* Fe3Pt2PdNi6 in Pmm2: r2SCAN-L (remark: doubtful: it includes the strain energy of another functional's geometry) formation enthalpy -0.11 eV atom⁻¹
* scheelite-type SrMoO4 in I4_1/a, no. 88, pressurized to 16 GPa: HSE electron effective mass m* 2.83 m_0
* Nb4Ru5Pt in C2/m, no. 12: r²SCAN formation enthalpy -0.36 eV atom⁻¹
* AgCdGaTe2Se in Cc, no. 9, +3% biaxial strain in (100), no Poisson relaxation: PBEsol0 calculated band gap 1.38 eV
* GaSbO4 in Pnc2, no. 30: AM05 calculated lowest direct bandgap 0.864 eV
* Lu2CuO4 in I4/mmm, no. 139: SevenNet-l3i5 (machine-learned potential) average volume per atom 11.8 Å3/atom
* HfTaNb4B8 in C2/m, no. 12, ε_biax = +0.75% in the (001) plane: GGA-PBEsol average volume per atom 10.5 Å3/atom
* KTlBr2 in R-3m, no. 166: SevenNet-0 (machine-learned potential) min. optical phonon freq. at Γ (imag. as negative) 34.28 1/cm